formula	symmetry	system	method	remark	result	observed
(010) TiTaW$_2$ surface	Imm2	6.8 Å thick film	PBEsol	-	surface energy 2.9 J/m²	-
MnCoPd$_2$Ni$_6$	C2	-	MACE-MPA-0 (machine-learned potential)	-	shear modulus (Hill average) 79.28 GPa; Young's modulus (Hill average) 206.7 GPa; highest zone-centre vibration of the computed cell 258.2 cm⁻¹; energy of mixing from CoPdNi3 and MnPdNi3 in the Imm2 structure 1.634 meV/atom; Poisson's ratio (Hill average) 0.303; longitudinal speed of sound in a polycrystal 5.512 km/s	-
Mo$_2$Si	P$\bar{3}$1m	-	PBEsol	-	volume 17 Å³ per atom	-
(010) WCrO$_4$ surface	Cmmm	10.0 Å thick film	PBEsol	not the ground state	work function 4.8 eV	-
ZrV2Te6	C2/m	sheet, 1 layer	r2SCAN	doubtful: the cells may differ in a second way, such as a distortion that only some of them made, so their differences needn't come from the stated change	magnetic moment 0.3 μB per atom	-
(111) Hf$_3$Si surface	Pm$\bar{3}$m	9.7 Å thick film	HSE06	-	computed band gap 0.0 eV	-
MoAlSb	-	(100) film, about 9 Å thick	LDA	-	work function 4.3 eV	-
MnAl	Pm$\bar{3}$m	-	r2SCAN	-	density of states within about 0.4 eV of the Fermi level 0.508 states/eV per atom; spin polarisation near the Fermi level -39.08 %; largest spin moment on one atom 3.377 μB	MnAl (τ, P4/mmm): ordered moment = 1.94 μB (for Mn)
Ta2WS5Se	Cm	sheet, 1 layer	LDA	doubtful: it includes the strain energy of another functional's geometry	formation energy -1.1 eV per atom	-
(100) KFeAgF$_6$ surface	C2	5.9 Å thick film	HSE12	-	electron affinity 5.7 eV	-
Hf$_2$CoNi$_3$Si$_4$	P$\bar{4}$m2	-	PBEsol	-	bulk modulus 190 GPa	-
Na$_2$CaP$_2$O$_7$	P$\bar{1}$	Ge atom occupying a P lattice site (site 2 of 2), site fraction 1/8	HSE06	-	lattice constant a 5.483 Å; lattice constant b 7.079 Å; lattice constant c 9.011 Å; mean distance from the doped site to its 4 nearest neighbours 1.760 Å; change in volume per atom 1.335 %	-
Hf$_3$Al$_2$	P4$_2$/mnm	-	HSE06	-	computed band gap 0.0 eV	-
(010) TiVO$_4$ surface	Pmc2$_1$	8.7 Å thick film	HSE06	-	surface energy 1.4 J/m²	-
Mg$_2$Cd$_2$PdPtCu$_6$	R3m	-	PET-OMat-S (machine-learned potential)	-	bulk modulus 108 GPa	-
TaPt2Si3	-	(010) film, about 9 Å thick (on the ordered crystal's own axes), with Ti for the outermost Ta	PBEsol	-	mean distance to the nearest neighbour 2.423 Å; height between the outermost atoms 7.636 Å; distance from a replaced site to the nearest atom of the rest of the film 2.523 Å	-